amorphous InGaZnO4 of low density (5.24 g/cm³), In atom (bonded to 4 O and 1 H; to 5 O without the defect; 2.09 Å from the defect) at an O vacancy holding one H (charge -1; as H on metal; the missing O was bonded to 1 In and 2 Zn; nearest metals In at 1.7 Å, Zn at 1.8 Å, Zn at 1.9 Å, Zn at 2.5 Å and Zn at 3.2 Å) by r2SCAN (remark: such values missed their lab check, which had only other elements; a learned potential made the glass; metals trap two of the electrons, and in HSE06 such forms are almost never as stable as charge +1) -> ¹¹⁵In C_Q -226 MHz, quadrupolar asymmetry 0.02
non-crystalline In$_{2}$O$_{3}$, In atom (bonded to 6 O; 3.40 Å from the defect) at interstitial H (charge -1; as a hydroxyl; nearest metals In at 2.2 Å, In at 2.4 Å, In at 2.5 Å, In at 3.0 Å and In at 3.4 Å) by HSE06 on r2SCAN geometries (remark: such values missed their lab check, which had only other elements; a learned potential made the glass; it may ionize in a larger cell; metals trap two of the electrons, and in HSE06 such forms are almost never as stable as charge +1) -> ¹¹⁵In C_Q -205 MHz